First-principles data

When tris(dimethylamino)silane adsorbed on methylated amorphous SiO2 (a model of SiOCH), with 2.8 Si-CH3 and 1.4 OH per nm² (1.45 nm² cell) is calculated with HSE06-D3(BJ)//r²SCAN+rVV10 (remark: not checked against measurements; one patch of a glass that a learned potential made; the slab may have a lower form), the ΔE_ads for the molecularly adsorbed state (negative = stable) is -0.92 eV.